- Mg4SSe2Te (Aem2): HSE06 median of the energy distribution of optical transitions 7.032 eV, relative energy vs. I-42m ordering 5.761 meV atom⁻¹
- Al4GaN2P3 (#119): r2SCAN median of the energy distribution of optical transitions 5.610 eV
- Bi3GaS3Te3 (Pm), +1.2% biaxial strain in the (001) plane: rev-vdW-DF2 median of the energy distribution of optical transitions 2.482 eV, energy difference ΔE with respect to the unstrained lattice 1.532 meV atom⁻¹, average in-plane stress (tensile positive) 0.710 GPa
- Ca2CdZnSe4 (Amm2): r2SCAN median of the energy distribution of optical transitions 5.612 eV, relative energy vs. I-42m ordering 10.34 meV atom⁻¹
- CaCsSbCl6 (#149): MGGAC median of the energy distribution of optical transitions 8.867 eV
- CaZnCdSeO6 (R3): HSE06 median of the energy distribution of optical transitions 11.27 eV
- K5H4Br (#166): PBEsol median of the energy distribution of optical transitions 6.712 eV
- selenium dioxide (#26), ε_biax = +0.75% in the (100) plane: TASK median of the energy distribution of optical transitions 8.246 eV
- tetragonal barium titanate (#99), sheared by +1.8% between the [100] and [001] axes: r2SCAN median of the energy distribution of optical transitions 7.080 eV, energy difference ΔE with respect to the unstrained lattice 0.757 meV atom⁻¹, shearing stress 1.740 GPa
- CrSi2 (Fddd), +1.12% shear strain between [010] and [100]: TASK median of the energy distribution of optical transitions 3.014 eV
- Ag3K3SbAs (#160), at p = 4.5 GPa: r2SCAN median of the energy distribution of optical transitions 3.046 eV
- zinc-blende magnesium telluride, -4.5% axial strain along [111] at fixed cross-section: LDA median of the energy distribution of optical transitions 4.947 eV, energy difference ΔE with respect to the unstrained lattice 12.97 meV atom⁻¹, uniaxial stress (tension positive) -2.827 GPa
- Zn8SeTe7 (Pmm2), +3.6% shear strain between [100] and [001]: r2SCAN median of the energy distribution of optical transitions 4.940 eV, energy difference ΔE with respect to the unstrained lattice 3.741 meV atom⁻¹, shearing stress 1.212 GPa
- strontium aluminum tantalate (#123), P4/mmm-ordered, unlike-pair fraction 33%: HSE06 median of the energy distribution of optical transitions 11.11 eV, relative energy vs. Fm-3m ordering 55.53 meV atom⁻¹
- IrMgKCl6 (#149), lattice fixed to that of RbMgIrCl6: PBEsol median of the energy distribution of optical transitions 8.531 eV
- Sn3TiS6Se2 (#166): PBEsol median of the energy distribution of optical transitions 2.965 eV